Simulation summary

crystal & space group & method & remark & magnetic moment [μB/atom] \\
\hline
Be$_2$CrF$_7$ & Imma, orthorhombic & r2SCAN+U & the magnetic order is undecided & 0.30 \\
Fe$_2$(NH$_3$)$_2$O$_3$ & P-1, triclinic & r2SCAN+rVV10 & - & 0.00 \\